Simulation summary

Ni [Fm-3m], +0.75% biaxial strain in the (001) plane | r2SCAN meta-GGA | net magnetization 0.72 μ_B/atom; vs measured: unstrained Ni (Fm-3m): saturation moment per atom 0.6 μB (bulk)
orthorhombic O6SnSr2Zr [Pmm2] | GGA-PBEsol | V/N 13.8 Å^3/atom
rhombohedral Al3O6V [R3] | GGA-PBE | formation enthalpy -2.77 eV per atom
CsCl-type CsH [Pm-3m], [110]–[001] shear strain: +1.5% | revPBE | calculated electronic band gap 2.78 eV; vs measured: CsH (Fm-3m): band gap 4.4 eV (at zero pressure)